HISS gives a Mg_Zr center in monoclinic zirconia (space group P21/c, monoclinic) (total magnetic moment 1 μB for q = -1 and 0 μB for q = -2) (remark: one charge is never the lowest (negative U)) a mass-weighted displacement ΔQ between the charge states (-1/-2) of 2.61 amu^½ Å and a largest displacement of an atom between the charge states (-1/-2) of 0.19 Å.

HISS gives a vacancy on the C sublattice complexed with a vanadium dopant on a Si site in 4H-silicon carbide (C at the h site, Si at the k site, total moment 0 μB for q = -1 and 1 μB for q = -2, metastable geometry for q = -1) (remark: may be a broken-symmetry spin state) a mass-weighted displacement ΔQ between the charge states (-1/-2) of 1.36 amu^½ Å and a largest displacement of an atom between the charge states (-1/-2) of 0.14 Å.

hybrid DFT (HSE06) gives a near-interfacial O vacancy in the Al2O3/In0.5Ga0.5As(001) heterostructure (As-terminated substrate) (depth 1.8 Å into a-Al2O3 above interface 1, the upper In0.5Ga0.5As(001) face with As termination, bonded to 4 Al) (remark: one site in one model; one charge is only metastable; the glass itself may hold the carrier; this method missed its lab check; includes rebonding) a mass-weighted displacement ΔQ between the charge states (0/-2) of 12.3 amu^½ Å.

HISS gives Ti on Hf's site next to interstitial N in monoclinic HfO2 (space group P21/c) (net spin 1 μB at charge +2 and 0 μB at charge +1) a mass-weighted displacement ΔQ between the charge states (+2/+1) of 3.42 amu^½ Å and a largest displacement of an atom between the charge states (+2/+1) of 0.52 Å.

DFT (r2SCAN) gives P on Si's site next to a vacancy of Ge in zinc-blende SiGe (space group F-43m) (an ordered alloy, net spin 0 μB at charge -1 and 1 μB at charge -2) (remark: the same atoms are lower as another defect; one charge would lose its carrier to a band) a mass-weighted displacement ΔQ between the charge states (-1/-2) of 2.26 amu^½ Å and a largest displacement of an atom between the charge states (-1/-2) of 0.18 Å.

hybrid DFT (HSE06) gives interstitial O near the monoclinic HfO2(001)/amorphous SiO2 interface (2.3 Å into the monoclinic HfO2 from interface 2, bonded to 3 Hf at charge 0, bonded to 3 Hf at charge -2) (remark: one site in one model; the defect moves or rebonds away from this site; its depth differs with its charge; this method missed its lab check; includes rebonding) a mass-weighted displacement ΔQ between the charge states (0/-2) of 12.3 amu^½ Å.

hybrid DFT (HSE06) gives a vacancy of Al in θ-Al2O3 (space group C2/m) (on the Al site with 4 O neighbours at a mean 1.77 Å, net spin 2 μB at charge +1 and 3 μB at charge 0) (remark: the spin is unsure) a mass-weighted displacement ΔQ between the charge states (+1/0) of 5.86 amu^½ Å and a largest displacement of an atom between the charge states (+1/0) of 0.93 Å.

DD-r2SCAN predicts that a V_O-Hf_In pair in bixbyite indium oxide (In site in a shell of 6 O, mean radius 2.19 Å, charge states +3 and +2 with net moments of 0 μB and 1 μB respectively) (remark: the pair isn't bound at some charges) has a mass-weighted displacement ΔQ between the charge states (+3/+2) of 3.24 amu^½ Å and a largest displacement of an atom between the charge states (+3/+2) of 0.20 Å.

hybrid DFT (HSE06) predicts that In on Hf's site near the interface of amorphous HfO2 on amorphous InGaZnO4 (0.4 Å into the amorphous HfO2 from interface 1, at a site bonded to 6 O) (remark: one site in one model; a metastable level; includes a wider rearrangement of the stack; involves a charge at which the stack's own anions bond to each other; not converged with the cell's size; this method missed its lab check; includes rebonding) has a mass-weighted displacement ΔQ between the charge states (+1/0) of 19.4 amu^½ Å.

DD-r2SCAN gives a Si_i-Bi_Si pair in diamond cubic silicon (space group Fd-3m, cubic) (total magnetic moment 1 μB for q = 0 and 0 μB for q = -1) (remark: it has rearranged away from the named sites) a mass-weighted displacement ΔQ between the charge states (0/-1) of 0.91 amu^½ Å and a largest displacement of an atom between the charge states (0/-1) of 0.06 Å.

DD-r2SCAN predicts that a Fe_Si center in disilicon dinitride oxide (space group Cmc21, orthorhombic) (total magnetic moment 5 μB for q = -1 and 4 μB for q = -2) has a mass-weighted displacement ΔQ between the charge states (-1/-2) of 1.48 amu^½ Å and a largest displacement of an atom between the charge states (-1/-2) of 0.19 Å.

hybrid DFT (HSE06) gives Ni on La's site in hexagonal La2O3 (space group P-3m1) (net spin 1 μB at charge -2 and 0 μB at charge -3) (remark: it has rearranged away from the named sites) a mass-weighted displacement ΔQ between the charge states (-2/-3) of 5.40 amu^½ Å and a largest displacement of an atom between the charge states (-2/-3) of 0.52 Å.

hybrid DFT (HSE06) gives a Cu_Sn center in rutile tin dioxide (space group P42/mnm, tetragonal) (total magnetic moment 2 μB for q = -1 and 1 μB for q = -2) a mass-weighted displacement ΔQ between the charge states (-1/-2) of 1.39 amu^½ Å and a largest displacement of an atom between the charge states (-1/-2) of 0.13 Å.

hybrid DFT (HSE06) gives interstitial O next to interstitial O in beta-Si3N4 (space group P63/m) (net spin 0 μB at charge -2 and 1 μB at charge -3, in a metastable form at charge -2) (remark: one charge is never the lowest (negative U); the pair isn't bound at some charges) a mass-weighted displacement ΔQ between the charge states (-2/-3) of 3.94 amu^½ Å and a largest displacement of an atom between the charge states (-2/-3) of 0.54 Å.

hybrid DFT (HSE06) predicts that Hf on Si's site near the interface of pseudomorphic Si0.75Ge0.25 on Si(001) (Si side of interface 1, 2.0 Å in, site bound to 4 Si) (remark: one site in one model; one charge is only metastable; includes a wider rearrangement of the stack; includes rebonding) has a mass-weighted displacement ΔQ between the charge states (+2/0) of 22.5 amu^½ Å.

hybrid DFT (HSE06) gives a Si_B center in c-boron nitride (total magnetic moment 1 μB for q = 0 and 0 μB for q = -1) (remark: one charge is never the lowest (negative U)) a mass-weighted displacement ΔQ between the charge states (0/-1) of 2.57 amu^½ Å and a largest displacement of an atom between the charge states (0/-1) of 0.49 Å.

HISS predicts that a Pt_Ga center in zinc blende gallium phosphide (total magnetic moment 1 μB for q = 0 and 0 μB for q = -1) (remark: the spin is unsure) has a mass-weighted displacement ΔQ between the charge states (0/-1) of 3.24 amu^½ Å and a largest displacement of an atom between the charge states (0/-1) of 0.17 Å.

HISS gives an Al_Ti center in rutile titanium dioxide (total magnetic moment 1 μB for q = 0 and 0 μB for q = -1) (remark: depends on the cell's size) a mass-weighted displacement ΔQ between the charge states (0/-1) of 3.41 amu^½ Å and a largest displacement of an atom between the charge states (0/-1) of 0.29 Å.

DD-r2SCAN predicts that Sn on Ga's site next to a vacancy of As in zinc-blende GaAs (space group F-43m) (net spin 0 μB at charge 0 and 1 μB at charge -1) (remark: the same atoms are lower as another defect) has a mass-weighted displacement ΔQ between the charge states (0/-1) of 5.24 amu^½ Å and a largest displacement of an atom between the charge states (0/-1) of 0.57 Å.

hybrid DFT (HSE06) predicts that Zn on Al's site near the interface of amorphous Al2O3 on amorphous InGa3Zn2O8 (1.3 Å into the amorphous Al2O3 from interface 2, at a site bonded to 4 O) (remark: one site in one model; a charge may be bound only by the small cell; this method missed its lab check; includes rebonding) has a mass-weighted displacement ΔQ between the charge states (0/-1) of 3.6 amu^½ Å.

hybrid DFT (HSE06) predicts that interstitial O near the interface of amorphous HfO2 on amorphous InGa3Zn2O8 (2.5 Å into the amorphous HfO2 from interface 1, bonded to 2 Hf + 1 O at charge +2, bonded to 3 Hf + 1 Zn at charge -2) (remark: one site in one model; includes a wider rearrangement of the stack; the defect moves or rebonds away from this site; this method missed its lab check; includes rebonding) has a mass-weighted displacement ΔQ between the charge states (0/-2) of 17.7 amu^½ Å.

DFT (r2SCAN) predicts that a V_O-C_O pair in monoclinic gallium oxide (O sites: CN = 3 to Ga, d_avg = 1.91 Å, and CN = 4 to Ga, d_avg = 2.01 Å, M = 0 μB (q = +2), 1 μB (q = +1), metastable at q = +2) (remark: one charge is never the lowest (negative U)) has a mass-weighted displacement ΔQ between the charge states (+2/+1) of 1.74 amu^½ Å and a largest displacement of an atom between the charge states (+2/+1) of 0.12 Å.

DFT (r2SCAN) gives C on N's site next to a vacancy of Al in wurtzite AlN (space group P63mc) (net spin 0 μB at charge 0 and 1 μB at charge -1, in a metastable form at charge -1) (remark: it has rearranged away from the named sites; one charge is never the lowest (negative U); the same atoms are lower as another defect) a mass-weighted displacement ΔQ between the charge states (0/-1) of 1.13 amu^½ Å and a largest displacement of an atom between the charge states (0/-1) of 0.11 Å.